Relaxed structures from a DFT study of these cases:
- C on O's site with added H near the interface of amorphous Al2O3 on amorphous In3GaZn2O8
- C on O's site near the interface of amorphous Al2O3 on amorphous In3GaZn2O8

They can include metastable forms and reference structures, such as a clean host or a free molecule. Learned potentials proposed many of the starting structures, and made any amorphous part.

A periodic cell (Al52CGa10In30O157Zn20, charge +6), relaxed in r2SCAN:
270
Lattice="11 0 0 0 11 0 0 0 26.1985" pbc="T T T"
O 7.579 9.441 0.349
O 0.383 10.087 0.263
In 8.287 3.495 0.395
In 2.592 3.824 0.544
O 5.61 7.162 0.623
Zn 6.863 0.188 0.802
Zn 3.553 0.418 0.79
O 9.203 5.208 1.015
Ga 5.819 5.285 1.004
O 6.03 3.227 1.143
In 0.062 6.093 1.129
In 3.552 7.473 1.099
O 1.409 7.717 1.22
In 9.452 9.129 1.16
O 3.922 5.245 1.382
Zn 0.076 2.622 1.552
O 3.296 9.726 1.748
O 9.241 2.325 1.818
O 3.322 2.151 1.931
Zn 1.371 9.682 1.985
O 1.053 4.23 2.215
O 5.813 0.148 2.509
O 0.847 0.996 2.541
O 9.753 7.487 2.506
O 6.656 5.634 2.712
O 8.936 10.517 2.691
In 5.4 2.195 2.763
Zn 8.601 5.805 2.763
O 4.104 7.305 3.177
Zn 4.143 5.166 3.321
Ga 2.3 1.748 3.44
Ga 10.406 0.259 3.489
In 4.451 9.579 3.47
Zn 8.969 2.789 3.643
O 0.343 9.585 3.723
O 7.237 2.01 3.911
O 9.606 4.566 4.13
O 4.696 3.514 4.221
O 6.268 8.992 4.206
In 7.349 10.786 4.178
O 3.191 0.37 4.338
In 0.737 4.585 4.263
Ga 10.27 7.961 4.278
In 6.357 6.932 4.385
Zn 2.586 7.261 4.422
O 0.679 6.731 4.451
O 10.098 1.529 4.77
O 2.736 5.357 4.773
O 1.762 2.77 4.919
O 8.575 7.188 4.985
Zn 1.687 10.105 5.074
O 3.179 8.922 5.219
O 6.818 4.903 5.541
In 6.402 2.826 5.621
O 8.62 10.274 5.83
O 6.143 0.55 5.853
Zn 4.18 0.583 5.973
In 8.868 5.099 6.046
In 3.435 4.014 6.064
O 5.085 6.963 6.098
O 10.655 8.344 6.224
Zn 0.702 6.704 6.547
Zn 1.263 1.791 6.574
O 4.54 2.387 6.644
O 0.835 10.867 6.607
In 9.521 0.932 6.702
O 8.272 2.895 6.793
O 10.899 4.986 6.853
In 8.579 8.412 6.857
In 4.104 8.454 7.085
Zn 6.083 5.73 7.17
O 7.985 6.374 7.564
O 1.919 7.82 7.628
O 2.199 3.237 7.671
Ga 0.581 9.314 7.704
O 4.167 10.559 7.716
O 6.722 8.891 7.826
In 6.387 10.937 7.837
O 4.601 4.744 8.018
O 10.914 1.844 8.13
O 8.359 0.612 8.5
In 3.977 2.558 8.65
In 0.395 3.849 8.642
O 9.905 9.041 8.612
In 7.755 2.69 8.793
O 5.83 1.626 9.021
O 4.225 8.271 9.235
Zn 8.446 5.758 9.277
O 1.354 9.972 9.337
Zn 2.358 7.396 9.479
Zn 0.802 0.816 9.561
O 9.577 4.194 9.593
O 7.006 4.403 9.786
In 6.506 8.301 9.784
In 3.387 10.238 9.767
O 2.727 1.316 10.037
In 4.975 5.138 10.022
Ga 10.121 8.22 10.246
O 0.565 7.08 10.383
O 8.473 7.326 10.422
In 8.624 0.025 10.514
O 1.445 3.821 10.597
O 6.677 10.203 10.596
O 4.401 3.271 10.688
O 7.814 1.948 10.944
O 3.178 6.184 10.89
Zn 5.837 1.842 11.017
O 5.951 6.664 10.952
O 10.472 1.413 11.057
Ga 2.759 2.686 11.366
In 8.507 3.833 11.374
O 9.83 9.609 11.484
In 1.307 5.603 11.646
O 3.766 9.507 11.717
In 4.388 7.484 12.114
Zn 7.638 6.899 12.235
C 10.284 1.757 12.28
O 10.271 3.092 12.52
Zn 5.686 10.254 12.453
O 5.312 1.104 12.668
O 7.904 5.032 12.83
O 6.12 8.399 12.83
O 1.861 0.383 12.889
O 10.016 0.964 13.195
O 2.857 3.051 13.164
Ga 9.908 9.176 13.29
In 2.4 9.475 13.38
O 0.427 5.542 13.524
O 8.652 7.863 13.561
O 0.57 8.392 13.605
O 3.233 7.445 13.767
Ga 1.94 1.673 14.098
O 5.717 3.703 14.111
Al 10.671 4.025 14.062
Ga 6 1.815 14.21
O 7.797 2.378 14.399
Zn 3.912 4.149 14.423
Al 7.47 4.204 14.363
Al 0.582 6.959 14.663
In 7.018 8.579 14.68
O 6.471 10.611 14.671
O 0.736 2.9 14.77
O 9.608 10.03 14.929
O 9.343 4.449 15.098
In 9.107 1.046 15.343
O 7.195 5.637 15.451
O 2.892 9.295 15.454
Al 3.514 7.525 15.649
O 4.002 5.66 15.778
O 1.81 6.644 15.849
O 10.168 7.181 15.754
O 1.853 0.966 15.86
O 5.519 7.642 15.934
O 5.252 1.552 15.98
Al 8.885 5.959 16.022
O 2.963 3.383 16.273
Al 9.784 8.88 16.291
Al 6.16 0.059 16.356
Al 5.676 5.831 16.432
Al 1.905 10.325 16.415
Al 1.114 2.531 16.565
Al 2.299 5.092 16.615
O 8.079 8.396 16.612
O 10.327 2 16.765
O 7.825 0.351 16.887
Al 4.513 2.798 17.046
O 0.326 9.632 16.974
O 0.593 4.258 17.06
O 5.657 4.149 17.27
Al 9.734 3.565 17.429
O 5.484 9.781 17.351
Al 6.53 8.233 17.509
O 8.858 5.149 17.594
O 3.608 7.817 17.707
O 8.018 2.861 17.867
O 6.545 6.395 17.985
O 2.705 10.483 18.025
Al 7.212 4.429 18.142
O 2.477 5.321 18.349
Al 4.078 9.39 18.327
Al 7.885 1.207 18.428
O 4.133 1.961 18.541
O 1.41 2.316 18.467
Al 0.663 9.569 18.743
Al 2.644 6.964 18.918
Al 2.566 1.056 19.007
Al 1.041 4.39 19.024
O 6.424 0.568 19.198
O 10.281 3.461 19.196
O 1.281 8.019 19.199
O 6.789 8.533 19.254
O 10.049 9.081 19.329
O 9.328 0.845 19.399
Al 10.881 1.771 19.482
O 0.005 5.761 19.488
O 0.854 0.132 19.565
Al 7.168 6.803 19.721
O 7.471 4.709 19.884
Al 9.389 5.034 19.987
Al 10.586 7.426 19.984
Al 5.064 1.496 20.054
O 8.871 6.797 20.057
O 4.466 9.345 20.107
Al 6.333 9.953 20.339
Al 9.403 10.342 20.351
O 3.43 6.758 20.473
O 3.329 0.845 20.578
O 1.89 4.209 20.744
O 5.903 6.362 20.882
O 5.907 2.785 20.995
O 7.91 10.211 21.139
O 0.51 1.877 21.176
Al 6.1 4.605 21.321
Al 4.797 7.719 21.291
O 5.531 0.302 21.44
Al 0.938 0.17 21.546
Al 2.933 5.447 21.54
O 2.019 9.776 21.578
Al 3.762 10.355 21.608
O 9.751 4.662 21.682
O 0.06 7.439 21.686
O 10.377 10.42 21.784
Al 1.418 3.067 22.024
O 6.129 8.759 21.951
O 4.347 4.558 22.166
Al 6.479 1.607 22.327
Al 1.65 8.13 22.406
Al 0.093 5.739 22.546
O 3.62 8.304 22.563
O 8.158 2.159 22.657
O 1.889 6.277 22.688
Al 7.505 9.521 22.716
O 7.156 4.786 22.816
Al 8.713 3.895 22.889
O 2.781 2.411 22.988
O 0.652 4.024 23.225
O 1.001 0.446 23.444
O 3.937 10.881 23.387
Al 4.154 3.396 23.493
O 8.957 8.867 23.523
Al 10.414 9.976 23.479
O 7.012 0.049 23.628
O 5.585 2.349 23.702
Al 2.63 0.897 23.911
O 0.724 8.798 23.901
O 10.043 5.875 23.973
O 5.023 6.443 24.048
Al 6.562 5.74 24.21
Al 4.16 7.912 24.2
Al 8.492 1.414 24.278
Al 5.385 10.797 24.408
O 9.28 3.34 24.538
Al 9.299 7.351 24.473
O 9.818 0.287 24.622
Al 10.993 3.958 24.836
O 5.426 9.079 24.822
O 7.59 7.067 24.855
O 4.029 3.403 25.277
Al 0.487 0.673 25.393
O 2.839 8.07 25.357
O 6.596 4.573 25.543
O 2.298 0.73 25.595
Al 5.702 2.608 25.587
O 7.461 1.753 25.699
Al 1.062 8.46 25.653
O 0.371 2.426 25.818
O 1.061 4.981 25.837
Al 6.593 8.188 25.826
O 5.173 0.767 25.892
O 10.291 7.772 25.895

A periodic cell (Al52CGa10In30O157Zn20, charge +6), relaxed in r2SCAN:
270
Lattice="11 0 0 0 11 0 0 0 26.1985" pbc="T T T"
O 0.358 10.02 0.274
O 7.589 9.44 0.358
In 8.28 3.478 0.468
In 2.608 3.817 0.614
O 5.602 7.162 0.662
Zn 6.883 0.192 0.8
Zn 3.583 0.359 0.786
Ga 5.833 5.29 1.049
O 9.131 5.215 1.077
In 0.02 6.042 1.145
In 3.527 7.434 1.12
O 6.051 3.212 1.173
O 1.38 7.664 1.216
In 9.452 9.082 1.172
O 3.941 5.224 1.421
Zn 0.106 2.529 1.596
O 9.266 2.277 1.838
O 3.301 9.683 1.761
O 3.348 2.085 1.926
Zn 1.376 9.635 1.991
O 1.035 4.181 2.215
O 5.84 0.098 2.511
O 9.769 7.459 2.511
O 0.865 0.888 2.551
O 8.972 10.464 2.731
In 5.43 2.14 2.775
O 6.605 5.624 2.802
Zn 8.572 5.806 2.841
O 4.061 7.288 3.19
Ga 2.343 1.625 3.419
Zn 4.257 5.17 3.373
In 4.462 9.492 3.487
Ga 10.438 0.172 3.559
Zn 9.022 2.721 3.675
O 0.387 9.512 3.757
O 7.284 1.946 3.927
O 9.596 4.518 4.141
O 4.763 3.468 4.23
O 6.277 8.931 4.225
In 7.361 10.714 4.193
In 0.745 4.533 4.281
Ga 10.294 7.919 4.296
O 3.245 0.278 4.358
Zn 2.559 7.193 4.434
O 0.675 6.667 4.464
In 6.435 6.899 4.561
O 10.2 1.475 4.833
O 1.782 2.689 4.835
O 2.778 5.292 4.752
O 8.609 7.174 4.974
Zn 1.748 9.975 5.105
O 3.237 8.801 5.285
In 6.437 2.805 5.609
O 6.861 4.913 5.666
O 8.708 10.213 5.802
O 6.209 0.485 5.897
Zn 4.242 0.526 5.997
In 3.332 3.858 6.026
In 8.943 5.056 6.082
O 5.266 6.951 6.338
O 10.755 8.314 6.257
Zn 1.167 1.65 6.426
O 4.614 2.357 6.637
Zn 0.679 6.619 6.606
In 9.4 0.933 6.722
O 0.092 4.786 6.692
O 1.043 10.748 6.681
O 8.291 2.86 6.777
In 8.688 8.399 6.923
In 4.058 8.347 7.19
Zn 5.913 5.433 7.289
O 2.146 2.926 7.579
O 8.831 6.426 7.619
O 1.94 7.704 7.71
Ga 0.654 9.241 7.74
O 4.22 10.47 7.743
In 6.381 10.878 7.898
O 4.14 4.723 7.998
O 6.868 8.853 7.963
O 10.858 1.705 8.098
O 8.287 0.636 8.523
In 0.362 3.714 8.531
In 3.958 2.55 8.618
O 9.969 9.158 8.689
In 7.689 2.763 8.802
O 6.71 4.674 8.964
O 5.794 1.615 9.063
Zn 8.389 5.692 9.283
Zn 0.898 0.677 9.383
O 4.252 8.251 9.39
O 1.496 9.82 9.395
O 9.44 4.008 9.543
Zn 2.218 7.466 9.625
In 3.5 10.243 9.808
In 4.74 5.232 9.922
In 6.499 8.268 9.9
O 2.768 1.274 10.056
O 1.57 3.874 10.32
Ga 10.03 8.198 10.253
O 8.412 7.271 10.439
In 8.594 0.026 10.501
O 0.447 7.073 10.49
O 4.435 3.328 10.678
O 6.634 10.22 10.651
O 7.808 1.988 10.909
O 10.664 1.02 10.986
Zn 5.822 1.889 11.041
O 3.038 6.22 11.006
O 5.891 6.543 10.976
Ga 2.756 2.763 11.237
In 9.004 3.479 11.571
In 1.098 5.471 11.643
O 9.695 9.54 11.567
O 3.694 9.596 11.858
In 4.373 7.45 12.133
Zn 7.646 6.682 12.202
C 10.896 0.956 12.254
O 10.777 3.902 12.363
O 1.148 0.719 12.641
O 7.784 4.789 12.574
Zn 5.766 10.28 12.563
O 5.313 1.135 12.697
O 6.142 8.365 12.751
O 9.972 1.143 13.076
O 2.873 2.972 13.08
Ga 9.796 9.031 13.334
In 2.424 9.342 13.431
O 8.635 7.639 13.615
O 0.763 5.781 13.749
O 0.556 8.553 13.772
O 3.33 7.466 13.879
Ga 1.757 1.869 14.019
O 5.672 3.786 14.142
Al 10.792 4.345 14.051
Ga 5.962 1.938 14.196
Al 7.478 4.271 14.251
O 7.782 2.429 14.377
Zn 3.849 4.173 14.416
In 6.965 8.446 14.647
O 6.444 10.486 14.627
O 0.697 3.088 14.798
O 9.313 4.647 14.896
Al 0.677 7.122 14.86
O 9.503 10.039 14.888
In 9.1 1.089 15.287
O 7.153 5.721 15.345
O 2.895 9.382 15.462
O 1.762 0.998 15.662
Al 3.557 7.573 15.749
O 3.973 5.662 15.81
O 10.187 7.279 15.836
O 5.259 1.542 15.941
Al 8.857 6.055 15.938
O 5.481 7.644 15.963
O 1.866 6.81 16.075
Al 6.171 0.033 16.28
O 2.957 3.388 16.266
Al 9.72 8.963 16.318
Al 5.673 5.814 16.403
Al 1.875 10.417 16.387
Al 1.102 2.603 16.546
O 8.034 8.385 16.595
O 10.31 2.067 16.7
Al 2.32 5.145 16.657
O 7.826 0.375 16.836
Al 4.53 2.8 17.018
O 0.292 9.742 16.953
O 0.613 4.319 17.082
O 5.685 4.142 17.22
O 5.492 9.811 17.336
Al 9.719 3.585 17.454
O 8.826 5.15 17.473
Al 6.493 8.237 17.515
O 3.653 7.881 17.754
O 8.024 2.873 17.896
O 6.533 6.39 17.967
O 2.731 10.581 17.96
Al 7.216 4.452 18.122
Al 4.087 9.475 18.331
Al 7.884 1.208 18.4
O 1.399 2.291 18.407
O 2.5 5.348 18.394
O 4.158 2.005 18.534
Al 0.631 9.601 18.719
Al 2.647 7.013 18.925
Al 2.587 1.101 18.999
Al 1.029 4.449 19.035
O 6.434 0.583 19.187
O 10.3 3.48 19.188
O 1.269 8.061 19.164
O 6.76 8.536 19.254
O 10.02 9.101 19.289
O 9.342 0.848 19.363
O 10.969 5.801 19.449
Al 10.893 1.779 19.479
O 0.871 0.136 19.566
Al 7.152 6.804 19.72
O 7.482 4.755 19.862
Al 9.378 5.063 20.008
Al 10.572 7.457 19.97
Al 5.099 1.543 20.055
O 8.857 6.829 20.073
O 4.457 9.408 20.108
Al 6.327 9.978 20.337
Al 9.398 10.357 20.34
O 3.397 6.798 20.497
O 3.345 0.906 20.568
O 1.855 4.238 20.76
O 5.884 6.377 20.887
O 5.939 2.826 21.004
O 7.908 10.221 21.129
O 0.524 1.882 21.165
Al 4.78 7.739 21.311
O 5.551 0.355 21.433
Al 6.102 4.63 21.358
Al 0.945 0.171 21.548
Al 2.917 5.467 21.558
O 2.054 9.8 21.584
Al 3.784 10.431 21.59
O 9.792 4.638 21.651
O 0.084 7.457 21.66
O 10.383 10.412 21.766
O 6.104 8.795 21.949
Al 1.397 3.081 22.039
O 4.329 4.569 22.178
Al 6.513 1.655 22.361
Al 1.665 8.141 22.412
Al 0.069 5.75 22.543
O 3.603 8.269 22.596
O 8.178 2.252 22.722
O 1.855 6.266 22.719
Al 7.487 9.552 22.713
O 7.165 4.839 22.84
O 2.76 2.43 23.016
Al 8.784 4.047 22.993
O 0.612 4.012 23.258
O 1.003 0.452 23.43
O 3.955 10.904 23.366
Al 4.138 3.417 23.524
O 8.932 8.877 23.51
Al 10.396 9.967 23.465
O 6.997 0.071 23.613
O 5.583 2.393 23.715
O 9.825 5.861 23.821
Al 2.631 0.889 23.911
O 0.714 8.799 23.898
O 4.988 6.418 24.091
Al 6.539 5.747 24.25
Al 4.143 7.897 24.231
Al 8.556 1.488 24.311
Al 5.387 10.8 24.408
Al 9.234 7.353 24.452
O 9.83 0.281 24.619
O 9.333 3.326 24.623
O 5.401 9.083 24.845
Al 0.076 3.783 24.895
O 7.544 7.091 24.88
O 4.011 3.389 25.31
Al 0.512 0.575 25.409
O 2.815 8.033 25.372
O 2.32 0.588 25.58
Al 5.707 2.62 25.601
O 6.59 4.57 25.573
O 7.475 1.758 25.712
Al 1.038 8.406 25.652
O 5.188 0.77 25.891
O 0.447 2.312 25.864
O 1.028 4.922 25.853
O 10.274 7.706 25.857
Al 6.566 8.203 25.863

A periodic cell (Al52CGa10In30O157Zn20, charge +6), relaxed in r2SCAN:
270
Lattice="11 0 0 0 11 0 0 0 26.1985" pbc="T T T"
O 0.349 10.033 0.267
O 7.568 9.447 0.362
In 8.277 3.485 0.46
In 2.603 3.834 0.606
O 5.586 7.171 0.673
Zn 6.866 0.2 0.814
Zn 3.587 0.365 0.779
O 9.126 5.227 1.059
Ga 5.823 5.299 1.054
In 0.012 6.052 1.135
In 3.508 7.442 1.126
O 6.054 3.227 1.177
O 1.359 7.678 1.219
In 9.435 9.092 1.17
O 3.935 5.23 1.434
Zn 0.105 2.553 1.589
O 3.284 9.701 1.766
O 3.363 2.098 1.91
O 9.268 2.307 1.853
Zn 1.359 9.652 1.988
O 1.023 4.213 2.208
O 5.817 0.129 2.525
O 0.854 0.894 2.533
O 9.738 7.472 2.526
O 8.948 10.509 2.694
In 5.441 2.179 2.795
O 6.61 5.641 2.804
Zn 8.572 5.8 2.828
O 3.988 7.297 3.202
Ga 2.354 1.609 3.375
Zn 4.221 5.191 3.394
Ga 10.415 0.189 3.539
In 4.406 9.482 3.513
Zn 9.014 2.75 3.685
O 0.353 9.525 3.755
O 7.295 1.96 3.95
O 9.588 4.541 4.144
O 6.239 8.934 4.213
In 7.33 10.718 4.181
O 4.785 3.506 4.254
In 0.735 4.563 4.28
Ga 10.264 7.94 4.308
O 3.187 0.27 4.385
O 0.607 6.671 4.54
Zn 2.484 7.191 4.466
In 6.449 6.903 4.554
O 10.285 1.507 4.841
O 1.828 2.733 4.755
O 2.754 5.299 4.775
O 8.594 7.204 5.025
Zn 1.663 9.975 5.154
O 3.148 8.803 5.302
In 6.444 2.781 5.654
O 6.901 4.902 5.7
O 8.764 10.191 5.686
O 6.224 0.483 5.912
Zn 4.256 0.492 5.996
In 3.298 3.854 6.048
In 8.972 5.004 6.119
Zn 1.196 1.649 6.217
O 5.236 6.941 6.284
O 10.773 8.385 6.306
O 4.569 2.341 6.623
In 9.475 0.875 6.686
O 0.134 4.649 6.703
O 0.885 10.835 6.696
O 8.388 2.861 6.752
Zn 0.474 6.579 6.753
In 8.705 8.414 6.905
In 3.977 8.271 7.179
Zn 5.859 5.439 7.259
O 2.073 2.724 7.604
O 9.213 6.453 7.629
O 1.873 7.644 7.736
O 4.219 10.383 7.668
Ga 0.716 9.253 7.777
In 6.343 10.8 7.933
O 4.096 4.708 7.981
O 6.98 8.781 8.036
O 8.247 0.56 8.347
O 10.691 1.516 8.542
In 4.02 2.579 8.638
In 0.35 3.589 8.591
In 7.749 2.783 8.762
O 10.057 9.315 8.807
O 5.914 1.725 8.935
O 6.754 4.758 8.884
Zn 8.441 5.726 9.206
Zn 1.301 0.739 9.257
O 4.256 8.043 9.325
O 1.701 9.83 9.329
O 9.435 4.011 9.564
Zn 2.239 7.469 9.657
In 3.738 10.168 9.844
In 4.757 5.282 9.912
In 9.432 0.176 9.997
In 6.458 8.305 9.99
O 2.994 1.253 10.101
O 1.624 3.807 10.339
Ga 10.029 8.181 10.292
O 5.862 10.33 10.255
O 8.398 7.289 10.399
O 0.45 7.065 10.505
O 4.528 3.373 10.63
O 8.085 1.733 10.761
Zn 6.08 1.385 10.857
O 3.041 6.2 11.051
O 5.916 6.52 11.063
O 0.13 0.959 11.159
Ga 2.918 2.778 11.258
O 9.693 9.591 11.508
In 9.02 3.331 11.589
In 1.108 5.427 11.632
O 3.628 9.528 11.908
Zn 7.709 6.569 12.137
In 4.37 7.433 12.188
C 0.135 0.862 12.427
O 10.766 3.903 12.351
O 7.83 4.702 12.545
O 5.371 1.19 12.611
O 6.144 8.514 12.619
Zn 5.485 10.308 12.702
O 1.308 0.497 12.993
O 10.143 1.143 13.132
O 2.943 2.973 13.113
Ga 9.753 9.051 13.269
In 2.313 9.347 13.432
O 8.595 7.642 13.525
O 0.483 8.491 13.737
O 0.795 5.729 13.762
O 3.308 7.474 13.903
Al 10.809 4.301 14.045
Ga 1.911 1.878 14.144
Ga 5.971 1.972 14.142
O 5.701 3.814 14.151
Al 7.507 4.26 14.237
O 7.808 2.409 14.318
Zn 3.881 4.241 14.405
In 6.95 8.456 14.571
O 6.334 10.466 14.622
O 0.707 3.042 14.8
Al 0.654 7.088 14.842
O 9.466 10.032 14.843
O 9.326 4.62 14.899
In 9.122 1.09 15.271
O 7.165 5.727 15.317
O 2.856 9.393 15.457
Al 3.537 7.592 15.749
O 1.829 1.04 15.799
O 3.97 5.686 15.812
O 10.157 7.268 15.809
O 5.242 1.571 15.89
Al 8.857 6.032 15.933
O 5.481 7.663 15.921
O 1.842 6.819 16.076
Al 6.132 0.052 16.263
O 2.951 3.418 16.255
Al 9.704 8.96 16.274
Al 5.679 5.833 16.381
Al 1.863 10.416 16.413
Al 1.088 2.613 16.575
O 8.013 8.423 16.552
O 10.302 2.061 16.717
Al 2.308 5.157 16.65
O 7.795 0.399 16.797
O 0.261 9.75 16.941
Al 4.521 2.815 16.995
O 0.592 4.325 17.079
O 5.678 4.157 17.206
O 5.464 9.829 17.329
Al 9.704 3.586 17.457
O 8.814 5.151 17.473
Al 6.487 8.264 17.48
O 3.65 7.879 17.746
O 8.007 2.878 17.885
O 6.531 6.412 17.94
O 2.697 10.554 17.997
Al 7.202 4.455 18.116
Al 4.076 9.47 18.338
Al 7.873 1.208 18.377
O 1.391 2.334 18.443
O 2.488 5.349 18.388
O 4.15 1.997 18.504
Al 0.619 9.613 18.714
Al 2.632 7.016 18.915
Al 2.571 1.111 18.995
Al 1.022 4.445 19.036
O 1.257 8.068 19.149
O 6.426 0.588 19.175
O 10.274 3.488 19.192
O 6.751 8.555 19.229
O 10.014 9.111 19.296
O 9.323 0.855 19.356
Al 10.872 1.792 19.49
O 10.964 5.802 19.453
O 0.847 0.155 19.563
Al 7.14 6.823 19.697
O 7.465 4.766 19.853
Al 5.091 1.552 20.038
Al 9.365 5.072 20.002
Al 10.564 7.464 19.962
O 8.846 6.838 20.053
O 4.449 9.411 20.111
Al 6.321 9.986 20.327
Al 9.389 10.368 20.339
O 3.38 6.81 20.492
O 3.34 0.922 20.559
O 1.848 4.246 20.761
O 5.871 6.394 20.868
O 5.922 2.838 20.992
O 7.898 10.225 21.124
O 0.506 1.893 21.174
Al 6.09 4.647 21.344
Al 4.765 7.753 21.303
O 5.543 0.365 21.423
Al 0.93 0.184 21.554
Al 2.905 5.48 21.556
O 2.045 9.816 21.58
Al 3.775 10.448 21.585
O 9.771 4.655 21.65
O 0.072 7.47 21.654
O 10.369 10.426 21.77
O 6.093 8.802 21.945
Al 1.391 3.091 22.04
O 4.322 4.587 22.174
Al 6.496 1.67 22.349
Al 1.654 8.152 22.407
Al 0.055 5.762 22.539
O 3.59 8.275 22.596
O 8.162 2.258 22.714
O 1.842 6.278 22.716
Al 7.476 9.559 22.707
O 7.149 4.851 22.834
O 2.755 2.445 23.016
Al 8.765 4.048 22.985
O 0.6 4.024 23.251
O 0.999 0.465 23.433
O 3.95 10.918 23.362
Al 4.133 3.434 23.52
O 8.917 8.882 23.51
Al 10.379 9.97 23.465
O 6.99 0.079 23.611
O 5.576 2.405 23.711
O 9.823 5.875 23.827
Al 2.628 0.903 23.913
O 0.702 8.809 23.895
O 4.973 6.425 24.102
Al 6.526 5.754 24.248
Al 4.127 7.904 24.231
Al 8.535 1.486 24.302
Al 5.381 10.807 24.405
Al 9.219 7.361 24.454
O 9.818 0.288 24.613
O 9.318 3.336 24.614
O 5.386 9.091 24.845
Al 0.061 3.798 24.887
O 7.528 7.098 24.883
O 4.008 3.404 25.308
Al 0.503 0.588 25.4
O 2.801 8.043 25.377
O 2.314 0.608 25.583
Al 5.703 2.633 25.6
O 6.58 4.577 25.571
O 7.469 1.766 25.713
Al 1.024 8.421 25.651
O 1.023 4.932 25.843
O 5.185 0.78 25.886
O 0.429 2.325 25.859
O 10.258 7.721 25.86
Al 6.548 8.209 25.866
